Calculated properties

When the reaction WO2Cl2(g) + 2/3 NH3(g) → W(s) + 1/3 N2(g) + O2(g) + 2 HCl(g) is calculated with ωB97M-V with measured sublimation enthalpies (remark: this method missed its lab check), the ΔH_r at 298 K is 5.10 eV.